Simulation summary

- Zn<sub>6</sub>SSe<sub>3</sub>Te<sub>2</sub> in P3m1, #156, at 1.5 gigapascals: PBE change in volume -2.657 %
- LiAgSb<sub>2</sub>F<sub>12</sub> in R-3m, #166, at 2.5 gigapascals: PBEsol change in volume -6.335 %
- Ni<sub>6</sub>PtMn in P4/mmm, #123, at 5 gigapascals: PBE change in volume -2.567 %
- BiCuS<sub>2</sub> in P3m1, #156, at 4 gigapascals: PBEsol change in volume -5.841 %
- Al<sub>2</sub>B<sub>4</sub>N<sub>5</sub>As in P3m1, #156, at 3 gigapascals: PBE+D3(BJ) change in volume -5.833 %
- YScO<sub>3</sub> in P6<sub>3</sub>/mmc, #194, at 9 gigapascals: PBE change in volume -5.816 %
- L11 NiCu in R-3m, at 4 GPa: PBEsol change in volume -1.947 %
- ordered Cd<sub>0.5</sub>Zn<sub>0.5</sub>O in R3m, #160, at 6 gigapascals: PBEsol change in volume -4.575 %
- alpha-LaC<sub>2</sub>, at 8 gigapascals: PBE change in volume -7.317 %
- GaSb in I-4m2, #119, at 1.5 gigapascals: r2SCAN change in volume -2.315 %
- CdInAlO4 in R3m, at 1.5 GPa: PBE change in volume -1.005 %
- Ag<sub>4</sub>Li<sub>2</sub>O<sub>3</sub> in P-3m1, #164, at 8 gigapascals: PBEsol change in volume -8.443 %
- Al<sub>2</sub>ZnCGe in P3m1, #156, at 4 gigapascals: PBE (remark: doubtful) change in volume -9.490 %
- LaLuAl2O6 in I-42m, at 6 GPa: PBE change in volume -2.919 %
- HfSnO4 in R-3m, at 2.5 GPa: PBEsol change in volume -1.032 %
- Sn<sub>3</sub>PbS<sub>4</sub> in R-3m, #166, at 4.5 gigapascals: PBE change in volume -6.985 %
- WTiO<sub>5</sub> in I4mm, #107, at 3 gigapascals: PBE change in volume -2.313 %
- AlScLa<sub>2</sub>O<sub>6</sub> in P4/mmm, #123, at 6 gigapascals: PBE change in volume -3.172 %
- Zn<sub>3</sub>Cs<sub>2</sub>N<sub>2</sub>Se in P6/mmm, #191, at 1.5 gigapascals: PBE change in volume -6.958 %
- LaFeSi in P4/nmm, at 5 GPa: PBEsol change in volume -6.298 %
- MoTaHfC<sub>3</sub> in P-3m1, #164, at 5 gigapascals: r2SCAN change in volume -1.561 %
- Al<sub>8</sub>NAs<sub>4</sub>Sb<sub>3</sub> in P3m1, #156, at 1.5 gigapascals: PBEsol change in volume -2.146 %
- Ge<sub>2</sub>C<sub>3</sub> in R3m, #160, at 4 gigapascals: rVV10 change in volume -4.232 %
- AgScC<sub>2</sub> in P4/nmm, #129, at 2 gigapascals: PBE change in volume -1.609 %
- WAsBr in P-6m2, #187, at 1.5 gigapascals: PBE+D3(BJ) change in volume -2.340 %
- ordered Hg<sub>0.5</sub>Zn<sub>0.5</sub>S in P3m1, #156, at 4 gigapascals: LDA change in volume -4.874 %
- InAuK<sub>2</sub>I<sub>6</sub> in P4/mmm, #123, at 6 gigapascals: PBE change in volume -16.80 %
- Sc<sub>2</sub>O<sub>3</sub> in R-3c, #167, at 2 gigapascals: PBEsol change in volume -1.058 %
- AlCu<sub>2</sub>Ir in R3m, #160, at 2.5 gigapascals: r2SCAN change in volume -1.224 %
- AlGa<sub>3</sub>B<sub>2</sub>N<sub>6</sub> in Cm, #8, at 2.5 gigapascals: r2SCAN+D3(BJ) change in volume -10.86 %
- Bi2O2Se in I4/mmm, at 1.5 GPa: PBE change in volume -1.880 %
- TiHfSr<sub>2</sub>O<sub>6</sub> in P4/mmm, #123, at 2.5 gigapascals: PBEsol change in volume -1.348 %